Calculated properties

Within r²SCAN, GaLiSi5As6(2-1-12) in P31m is found to have a surface energy σ of 0.57 J m-2.

Within GGA-PBEsol, the (11-20) surface plane of nickel beryllium silicide (Ni2Be3Si) in P-3m1 (no spin) is found to have a work function φ of 5.09 eV.